crystal; space group; system; theory; volume [Å³/atom]
Ge5C3; Cm; -1% biaxial strain in the (001) plane; PET-OMat-S (machine-learned potential); 15